First-principles data

zeta-Nb2O5, temperature: 300
functional: Boltzmann equation in the hybrid HSE06
average lattice thermal conductivity at room temperature from the Boltzmann transport equation (HSE06): 6.81 W m⁻¹ K⁻¹
lattice thermal conductivity along the least conductive direction at room temperature (BTE, HSE06): 5.53 W m⁻¹ K⁻¹
κ_L anisotropy (max/min) at room temperature from the HSE06 phonon BTE: 1.44
mean frequency-normalised phonon linewidth at room temperature from HSE06 Boltzmann transport: 2.20 %
relative coherence contribution to the lattice thermal conductivity at room temperature (BTE, HSE06): 8.00 %
measured: Nb2O5 (amorphous): thermal conductivity 1 W/(m K) (film, 298 K, before heating, picosecond thermoreflectance)

PbCd6O8 (space group Fm-3m), temperature: 300
functional: Boltzmann equation in the hybrid HSE06
average lattice thermal conductivity at room temperature from the Boltzmann transport equation (HSE06): 3.16 W m⁻¹ K⁻¹
lattice thermal conductivity along the least conductive direction at room temperature (BTE, HSE06): 3.16 W m⁻¹ K⁻¹
κ_L anisotropy (max/min) at room temperature from the HSE06 phonon BTE: 1.00
mean frequency-normalised phonon linewidth at room temperature from HSE06 Boltzmann transport: 6.94 %
relative coherence contribution to the lattice thermal conductivity at room temperature (BTE, HSE06): 15.63 %

ordered Cd0.5Zn0.5SnAs2 (space group I-4), temperature: 300
functional: Boltzmann equation in the hybrid HSE06
remark: k-mesh untested
average lattice thermal conductivity at room temperature from the Boltzmann transport equation (HSE06): 11.10 W m⁻¹ K⁻¹
lattice thermal conductivity along the least conductive direction at room temperature (BTE, HSE06): 11.01 W m⁻¹ K⁻¹
κ_L anisotropy (max/min) at room temperature from the HSE06 phonon BTE: 1.02

Mg2C (space group Fm-3m), temperature: 300
functional: Boltzmann equation in the hybrid HSE06
average lattice thermal conductivity at room temperature from the Boltzmann transport equation (HSE06): 31.49 W m⁻¹ K⁻¹
lattice thermal conductivity along the least conductive direction at room temperature (BTE, HSE06): 31.49 W m⁻¹ K⁻¹
κ_L anisotropy (max/min) at room temperature from the HSE06 phonon BTE: 1.00
mean frequency-normalised phonon linewidth at room temperature from HSE06 Boltzmann transport: 2.63 %

InLiTe2 (space group I-42d), temperature: 300
functional: Boltzmann equation in the hybrid HSE06+D3
average lattice thermal conductivity at room temperature from the Boltzmann transport equation (HSE06): 3.91 W m⁻¹ K⁻¹
lattice thermal conductivity along the least conductive direction at room temperature (BTE, HSE06): 3.62 W m⁻¹ K⁻¹
κ_L anisotropy (max/min) at room temperature from the HSE06 phonon BTE: 1.24
mean frequency-normalised phonon linewidth at room temperature from HSE06 Boltzmann transport: 1.29 %
relative coherence contribution to the lattice thermal conductivity at room temperature (BTE, HSE06): 1.71 %

defect chalcopyrite Ga2MnS4, temperature: 300
functional: Boltzmann equation in the hybrid HSE06
remark: without scattering by spins
average lattice thermal conductivity at room temperature from the Boltzmann transport equation (HSE06): 11.80 W m⁻¹ K⁻¹
lattice thermal conductivity along the least conductive direction at room temperature (BTE, HSE06): 10.31 W m⁻¹ K⁻¹
κ_L anisotropy (max/min) at room temperature from the HSE06 phonon BTE: 1.43

M-type TaYO4, temperature: 300
functional: Boltzmann equation in the hybrid HSE06
average lattice thermal conductivity at room temperature from the Boltzmann transport equation (HSE06): 5.56 W m⁻¹ K⁻¹
lattice thermal conductivity along the least conductive direction at room temperature (BTE, HSE06): 4.19 W m⁻¹ K⁻¹
κ_L anisotropy (max/min) at room temperature from the HSE06 phonon BTE: 1.54
mean frequency-normalised phonon linewidth at room temperature from HSE06 Boltzmann transport: 2.21 %
relative coherence contribution to the lattice thermal conductivity at room temperature (BTE, HSE06): 7.28 %

Rb2Te3 (space group Pnma), temperature: 300
functional: Boltzmann equation in the hybrid HSE06
average lattice thermal conductivity at room temperature from the Boltzmann transport equation (HSE06): 0.31 W m⁻¹ K⁻¹
lattice thermal conductivity along the least conductive direction at room temperature (BTE, HSE06): 0.24 W m⁻¹ K⁻¹
κ_L anisotropy (max/min) at room temperature from the HSE06 phonon BTE: 1.47
mean frequency-normalised phonon linewidth at room temperature from HSE06 Boltzmann transport: 5.70 %
relative coherence contribution to the lattice thermal conductivity at room temperature (BTE, HSE06): 33.79 %